{"formula": "Re2Ga3", "sg": "I4/mmm", "xc": "optB86b-vdW", "formation energy [eV per atom]": 0.20}
{"formula": "Ba2PtH4", "sg": "Pnma", "xc": "r2SCAN+rVV10", "formation energy [eV per atom]": -0.64}